TlInS2 (R-3m) | r2SCAN meta-GGA | ΔE_f: -0.70 eV atom⁻¹
Sc6ReSb2 (P-62m) | DFT (PBE) | ΔE_f: -0.61 eV atom⁻¹